DFT results

## BaAs$_2$P(001) surface (No. 12), slab thickness = 9.0 Å
PBEsol results
electron affinity: 2.26 eV

## LaCrS$_3$(001) surface (No. 62), slab thickness = 19.4 Å
optB88-vdW results
electron affinity: 4.45 eV

## Cs$_2$Cd$_2$OSe$_2$(010) surface (No. 12), slab thickness = 10.8 Å
r²SCAN results
electron affinity: 2.51 eV

## Sn$_2$PtS$_4$Se$_2$, neutral tin vacancy (V$_{Sn}$) (next to 3 S and 3 Se) in a sheet, 27 atoms/cell
r²SCAN+SOC results
remark: doubtful
electron affinity: 5.35 eV

## SmOF(001) surface (No. 62), slab thickness = 3.4 Å
HSE12 results
electron affinity: 2.32 eV

## GaBNP, neutral nitrogen vacancy (V$_{N}$) in a sheet, 32 atoms/cell
HISS results
remark: doubtful
electron affinity: 3.48 eV

## MgVN$_2$(10$\bar{1}$0) surface (No. 166), slab thickness = 6.7 Å
r²SCAN+D3(BJ)-ATM results
electron affinity: 4.33 eV

## HfSTe (No. 156), 2D form, 3 monolayers
r²SCAN+D3(BJ) results
electron affinity: 4.66 eV

## RbBrF$_6$(11$\bar{2}$0) surface (No. 166), slab thickness = 7.8 Å
HSE06 results
electron affinity: 3.68 eV

## V$_2$Pt$_3$S$_3$Se$_7$ (No. 8), 2D form, 1 monolayer
HSE06+D3(BJ) results
remark: doubtful
electron affinity: 4.88 eV

## Ag2SiSe3 (P21/c), (010) surface, 3.4 Å film
HSE06 results
electron affinity: 3.30 eV

## In$_5$NP$_3$As(11$\bar{2}$0) surface (No. 160), slab thickness = 4.1 Å
WC results
electron affinity: 3.58 eV

## BaScAuS$_3$(010) surface (No. 11), slab thickness = 9.8 Å
HSE06 results
electron affinity: 3.47 eV

## Sn$_4$GeSe$_5$(100) surface (No. 79), slab thickness = 13.9 Å
LDA results
electron affinity: 4.17 eV

## H3OBr, neutral H vacancy in a sheet, 35-atom cell
r²SCAN results
remark: doubtful
electron affinity: 6.50 eV

## Mg$_2$CdSe$_3$(010) surface (No. 9), slab thickness = 12.7 Å
N12-SX results
electron affinity: 3.40 eV

## YZrHCl (R3m), (11-20) surface, 7.0 Å film
optB88-vdW results
electron affinity: 2.98 eV

## CaCu2GeSe4 (I-42m), (100) surface, 6.1 Å film
HSE12s results
electron affinity: 3.64 eV

## Li$_2$BrI(010) surface (No. 8), slab thickness = 10.8 Å
r²SCAN results
electron affinity: 1.71 eV

## Mg$_5$SSe$_4$(010) surface (No. 71), slab thickness = 10.8 Å
vdW-DF results
electron affinity: 3.01 eV

## Sr$_5$Se$_4$Te(100) surface (No. 87), slab thickness = 14.9 Å
r²SCAN results
electron affinity: 2.15 eV

## BaIrP(001) surface (No. 64), slab thickness = 3.8 Å
HSE06 results
electron affinity: 3.63 eV

## MgCdS$_2$(010) surface (No. 26), slab thickness = 14.1 Å
PBEsol results
electron affinity: 4.23 eV

## ScHfTaO$_6$(100) surface (No. 102), slab thickness = 9.6 Å
HSEsol results
electron affinity: 3.63 eV

## MgZn2Te3 (I-4m2), (100) surface, 8.7 Å film
r²SCAN+D4 results
electron affinity: 3.17 eV

## In$_3$NAsSb(010) surface (No. 8), slab thickness = 4.1 Å
r²SCAN results
electron affinity: 3.51 eV

## Pb5CdS6 (C2/m), (010) surface, 12.3 Å film
EV93 results
electron affinity: 2.51 eV

## In$_2$ZrF$_6$(010) surface (No. 12), slab thickness = 15.5 Å
LDA results
electron affinity: 3.80 eV

## Cd$_3$O$_2$Cl$_2$(001) surface (No. 14), slab thickness = 8.9 Å
HSE06 results
electron affinity: 4.23 eV

## CsIF$_6$(11$\bar{2}$0) surface (No. 148), slab thickness = 12.2 Å
HLE16 results
electron affinity: 5.88 eV

## GeP, Si substituting for P in a sheet, 1 in 18
PBEsol results
electron affinity: 5.27 eV

## HfP$_2$O$_6$F$_2$ (No. 164), 2D form, 2 monolayers
rVV10 results
electron affinity: 3.33 eV